Calculated properties

Task: estimate the r2SCAN+rVV10 result for the reaction Ge-O + HF → Ge-F + H-O of one molecule with one Ge-O bond in amorphous GeO2 network (at one 1.76 Å bond picked as typical, with the attacked Ge bonded to O at 1.74, O at 1.76, O at 1.76 and O at 1.77 Å, and the leaving O to 2 Ge at an angle of 126° to the bond, with the molecule beside it, before it reacts) (remark: a learned potential made the glass).
Answer: distance between the attacked Ge and the leaving O 1.76 Å, r(Ge_attacked–F_molecule) 3.82 Å, distance of the transferred hydrogen atom from the molecule's fluorine atom 0.95 Å and distance of the transferred hydrogen atom from the leaving oxygen atom 2.89 Å